Simulation summary

PBE gives monoclinic Ga3NP2 in Cc, monoclinic (-2.4% uniaxial strain along [010]) an atomic volume of 17.1 Å³/atom.

PBE gives monoclinic Mo2TaW in P2/m, monoclinic (+1% biaxial strain in the (001) plane) a DOS near EF (about ±0.2 eV) of 0.425 states/eV per atom, an average Fermi velocity of 7.270 10⁵ m/s, an energy relative to the unstrained structure of 3.967 meV/atom and a mean biaxial stress (tension positive) of 4.018 GPa.

LDA predicts that rutile SnO2 in P42/mnm (+0.5% biaxial strain in the (001) plane) has a lowest zone-centre optic mode frequency (negative when imaginary) of 63.59 cm-1.

PBEsol gives a sheet of VOCl (-2.4% biaxial strain in its plane) a net magnetic moment μ of 0.67 Bohr magnetons per atom.

GW (G0W0@PBEsol) gives Y2ScAlO6 in P-6m2 a calculated band gap of 5.54 eV.

HSE06 gives Na6AsBi in P-6m2 a calculated band gap of 0.22 eV.

PET-MAD-S 1.6 (machine-learned potential) gives cubic palladium in Fm-3m, cubic a bulk modulus of 174 GPa. Experiment gives Pd (Fm-3m) a bulk modulus of 180.8 GPa (298 K, isothermal).

SCAN gives Os4HgPb in P-6m2 a DOS near EF (about ±0.2 eV) of 0.804 states/eV per atom, a spin polarisation of the electronic states near the Fermi level of -16.90 % and a largest local spin magnetic moment μ_spin of 0.810 μ_B.

SevenNet-0 (machine-learned potential) gives tetragonal GaIn2P3 in I-4m2, tetragonal (-3% biaxial strain in the (001) plane) (remark: without LO-TO splitting) a highest Γ-point phonon frequency of 338 cm-1.

vdW-DF-cx predicts that trigonal Pd4Se5SnTe5 in P3m1, trigonal has an E_form of -0.23 eV per atom.

PBE predicts that monoclinic NbO8Sc2Ta in P2, monoclinic (-1.5% uniaxial strain along [001]) has a calculated band gap of 3.73 eV.

PBE predicts that monoclinic Bi2Ge2Te5 in Cm, monoclinic has a shortest Bi–neighbor distance in the first coordination shell of 2.962 Å and a largest Bi–ligand distance in the first coordination shell of 3.406 Å.